First-principles data

## Zr3GeO8 [I-42m]
GLLB-SC results
theoretical band gap: 7.17 eV

## LaSc2H3At6 [Cm]
r2SCAN results
remark: doubtful
mean electron mass: 1.31 electron masses

## Y3Au2Ga [P4/mmm], uniaxial strain ∥ [100]: +1.5%
HSE12s+SOC results
theoretical band gap: 0.00 eV

## Rb3As [Fm-3m]
MS0 results
energy of formation: -0.27 eV per atom

## Zr2Nb2SnGe [Cmcm]
HSE06 results
energy of formation: -0.63 eV per atom

## Li2CaPbBr6 [R3]
HSE06 results
volume: 29.3 Å³ per atom

## Au4Se4BrCl3 [P1]
HSE06+D3(BJ) results
energy of formation: -0.17 eV per atom

## Sb2Se2Te [R3m], uniaxial strain ∥ [1-100]: +1.2%
rVV10 results
energy relative to the unstrained cell: 0.762 meV/atom
uniaxial stress, positive in tension: 0.686 GPa

## HfVPtS6 [P3m1], lattice parameters set to HfNbPtS6 values
r²SCAN+rVV10 results
lowest optical phonon at the zone centre (negative if imaginary): -208.4 cm⁻¹

## HfTiMoPt [P4mm]
PET-OMat-S (machine-learned potential) results
lowest optical phonon at the zone centre (negative if imaginary): 103.5 cm⁻¹

## ordered Ga0.5Al0.5N [Pmmn], biaxial ε∥ = -1%, (100) plane
r2SCAN results
volume: 8.7 Å³ per atom

## ordered Ta0.5Nb0.5N [Pmc21]
PBEsol results
bulk modulus: 221 GPa